Mg₂MnF₆ (P-31m) by r2SCAN+U (remark: the magnetic order is undecided) → net magnetic moment μ 0.00 μB/atom
LaAu₃In₄ (P4/mmm), wavelength: 300, thickness: 10 by PBEsol → CIE b* -2, C* (CIE L*C*h) 2, solar absorptivity of a planar surface 33 %, visible light transmission (VLT) at 10 nm film thickness 18 %, energy width of the hyperbolic regime 0.00 eV, variation of reflectance R with polarisation at 300 nm 1 points
Cu2ZnGeTe4 (I-42m) by r2SCAN → net magnetic moment μ 0.00 μB/atom
Cu₂ZrTe₃ (C2/m) by r2SCAN → net magnetic moment μ 0.00 μB/atom
Ag₂TcCl₆ (R-3) by HSE06 (remark: without spin-orbit coupling) → electron Fermi-surface complexity factor calculated with the HSE06 hybrid functional 2.1, m_e* (HSE06, lightest direction) 2.78 m0, effective mass m* of electrons along the axis of largest mass from the HSE06 hybrid functional 3.17 m0, minimum same-k energy spacing from the lowest conduction band to the next near the conduction band minimum in HSE06 0.07 eV, assured N_v*K* for electrons (HSE06) 0.9, assured m*_DOS,e (HSE06) 2.80 m0
Ti₄VN₄ (I4/m) by r2SCAN → calculated band gap 0.00 eV
UIrGe (Pnma) by r2SCAN → B_0 155 GPa
stannite Cu₂ZnSiTe₄ by HSE06 → V/N 26.9 A^3/atom
Rh₂TiGe (I4/mmm) by r2SCAN → formation energy from the elements -0.83 eV/atom
cesium tetrachloroaurate (CsAuCl₄) (C2/c), (111) facet by r2SCAN+rVV10 → surface formation energy 0.14 J m⁻²
(100)-oriented Cs₁₂K₃Au₄ surface (Im-3m) by r2SCAN → surface formation energy 0.10 J m⁻²
MgP₂ (C2/m) by r2SCAN+rVV10, from the Fermi surface → mean plasma frequency 4.22 eV